Simulation summary

Ca2Zn5Ge in Cmcm by DFT (r2SCAN) → cell volume per atom 19.2 Å^3/atom
cesium hexabromotungstate(V) (CsWBr6) in R3m by r2SCAN+U+rVV10 → cell volume per atom 36.5 Å^3/atom